Computed values

[r²SCAN+rVV10] TaCo6Si6 (space group P6/mmm), (10-11) surface, 7.3 Å film: work function = 5.13 eV
[GGA-PBEsol] Cu5Rh (space group Cmmm): lowest optical phonon at the zone centre (negative if imaginary) = 145.4 cm⁻¹
[PET-OMat-S (machine-learned potential)] Pt7V (space group I4/mmm): shear modulus (Hill average) = 71.03 GPa, Young's modulus (Hill average) = 193.8 GPa, elastic constant C11 = 299.5 GPa, elastic constant C12 = 208.4 GPa, elastic constant C13 = 207.4 GPa, elastic constant C33 = 299.1 GPa
[optPBE-vdW] Zr3CAs (space group Cmcm), Al substituting for As, 1 in 6 (remark: doubtful: it includes the strain energy of another functional's geometry): substitution energy = 2.10 eV
[r²SCAN] In5PtBa (space group P4/mmm), neutral platinum vacancy, calculated in a cell of 28 atoms: mean outward shift of the defect site's first shell of neighbours = -0.059 Å, largest shift of a host atom = 0.059 Å
[mBEEF] PtFeSc2 (space group P4/mmm) (remark: doubtful): mean Fermi velocity = 6.695 10⁵ m/s
[BLYP] NiRuCaSi2 (100) surface (space group I-4m2), slab thickness = 5.9 Å: work function = 3.47 eV
[optB88-vdW] PoSbBr (space group P3m1), tantalum-for-polonium substitution, substitution level 1/9 (remark: doubtful: the moment doesn't fit the electron count, so bands are partly filled on this k-mesh): net spin moment of the cell = 0.748 μB, largest spin moment on one atom = 0.325 μB
[r²SCAN] Cu2PtPd (space group P4/mmm) (remark: doubtful: the cell and its end members may not have kept one structure): energy of mixing from PdCu and PtCu in the Pm-3m structure = -14.27 meV/atom
[r²SCAN+SOC] Pd3Pt3Y2 (space group Pmmm): density of states within about 0.4 eV of the Fermi level = 0.632 states/eV per atom
[EAM (force field)] MoW3 (100) surface (space group P4/nmm), slab thickness = 7.9 Å: surface energy = 2.87 J/m2
[GGA-PBEsol] Ag4CaBa3Se2Te2F4 (space group I4mm): energy of formation = -1.98 eV/atom
[GGA-PBEsol] HgBa2PSb (space group P-1), neutral phosphorus vacancy, 30 atoms per supercell, pure elements as reference: defect formation energy = 1.38 eV
[DD-r²SCANH] Cs2TeOF4 (space group Cmcm): theoretical widest gap near the Fermi level = 8.979 eV, theoretical gap between filled and empty levels = 8.979 eV
[GGA-PBEsol] Ti5HfC3 (space group C2/m): density of states within about 0.4 eV of the Fermi level = 0.678 states/eV per atom
[GGA-PBEsol] calcium manganese pyrophosphate (space group P-1), chlorine-for-oxygen substitution (site 7 of 7), substitution level 1/28: theoretical widest gap near the Fermi level = 1.032 eV, theoretical gap between filled and empty levels = 0.604 eV